Calculated properties

When an O dangling bond (backed by one Si) with Cl in place of the O near the interface of SiO2 on Si(001) (model 3) (5.4 angstroms inside the SiO2 (amorphous) from interface 1) is calculated with DFT-HSE06 (remark: one site in one model; shallow levels aren't counted), the equilibrium charge state for any Fermi level position in the Si gap is 0.00 e.